Calculated properties

1. Hf6C (P-31m, trigonal), (0001) face: LDA surface energy 2.08 J m-2
2. La3Ru8B6 (Fmmm, orthorhombic), (011) face: r2SCAN surface energy 1.91 J m-2
3. ordered ZnSnSb1.5As0.5 (C2, monoclinic), (31-1) face: r2SCAN+rVV10 surface energy 0.63 J m-2
4. GdNiO3 (Pnma, orthorhombic), (100) face: r2SCAN surface energy 1.45 J m-2
5. ZrFeSb (F-43m, cubic), (110) face: r2SCAN surface energy 1.43 J m-2
6. LaNi4Zn8 (I4/mmm, tetragonal), (100) face, nonmagnetic calculation: r2SCAN surface energy 1.16 J m-2
7. TiAl2 (Cmmm, orthorhombic), (010) face: r2SCAN surface energy 1.70 J m-2
8. SrPdGa3 (Cmcm, orthorhombic), (011) face: PBEsol surface energy 0.98 J m-2
9. Hf5CrSb2 (I4/mcm), (210) surface: r2SCAN surface energy 1.52 J m-2
10. BaMn2Ge2 (I4/mmm, tetragonal), (103) face: r2SCAN surface energy 0.78 J m-2
11. Fe3ZnSb8 (P2/m, monoclinic), (001) face: r2SCAN surface energy 0.55 J m-2
12. Ga3AsTeSe2 (Cm), (310) surface: r2SCAN+rVV10 surface energy 0.59 J m-2
13. C2ONSF (Pca21), (301) surface: r2SCAN+rVV10 surface energy 0.14 J m-2
14. Er2CuGe4O12 (P-1, triclinic), (111) face: r2SCAN surface energy 0.87 J m-2
15. ordered Mg0.25Hg0.25Cd0.5Te (I-42m, tetragonal), (101) face: r2SCAN surface energy 0.37 J m-2
16. Na2PtS2 (Cmc2_1, orthorhombic), (001) face: r2SCAN+rVV10 surface energy 0.39 J m-2
17. NiPd3S4 (P42/m), (121) surface, no spin: r2SCAN surface energy 0.91 J m-2
18. antiperovskite Sr3SnO (Pm-3m, cubic), (210) face: r2SCAN surface energy 0.88 J m-2
19. ordered Zn2Hf0.125Ti0.875O4 (C2/m, monoclinic), (11-1) face: r2SCAN surface energy 1.22 J m-2
20. YZrPd6 (P4/mmm), (111) surface: r2SCAN surface energy 1.86 J m-2
21. YPdAg (Cmcm, orthorhombic), (010) face: r2SCAN surface energy 1.14 J m-2
22. HfTaRe (Imma, orthorhombic), (103) face: r2SCAN surface energy 3.02 J m-2
23. Ge4Te3S (P2/c), (121) surface: r2SCAN+rVV10 surface energy 0.36 J m-2
24. Si2BP (I-42d, tetragonal), (111) face: r2SCAN (remark: may be polar) surface energy 1.86 J m-2